compound, case, functional, remark, "O 1s binding energy shift without final-state effects, relative to the O average in the defect-free film [eV]", initial-state O 1s core-level binding energy shift relative to the same atom in the defect-free structure [eV]
amorphous InGaZnO₄ (a-InGaZnO₄), "O atom (bonded to 2 In and 1 Ga; 3.77 Å from the defect) (the higher in shift of 2 such) at interstitial H (charge +1; as a hydroxyl; nearest metals Ga at 2.3 Å, In at 2.7 Å, In at 2.8 Å, Ga at 2.8 Å and In at 3.0 Å)", DFT-r2SCAN, "not checked against measurements; a learned potential made the glass; without the cell's charged background, about 0.2 eV higher per unit of positive charge; with the core hole its sign may differ", 0.38, 0.19